* CaHg2ZnTe4 in I-4: r2SCAN+rVV10 K0 39 GPa
* Hf-Tc-Ga compound Hf2TcGa2 in No. 127, (111) surface: r2SCAN surface formation energy 2.19 J/m2
* zirconium titanium silicide Zr2TiSi2 in No. 127: r2SCAN magnetization M 0.00 μB per atom
* alpha-BiB3O6 in No. 5: r2SCAN energy of the self-trapped hole level above the valence band maximum 2.01 eV, self-trapping energy EST of a hole 0.51 eV, energy level above the VBM of a hole self-trapped on O 2.01 eV
* Mn-Co-Ga compound MnCo5Ga2 in No. 123, (112) surface: r2SCAN vacuum work function 4.63 eV
* nickel selenide Ni3Se8 in No. 148: r2SCAN formation energy per atom -0.23 eV/atom
* Mn4Y4Ca4Ba5O21 in No. 87: r2SCAN+U mass per unit volume 5.41 g/cm3
* La-Fe-Al compound LaFe3Al2 in No. 65, (110) surface: r2SCAN surface formation energy 1.39 J/m2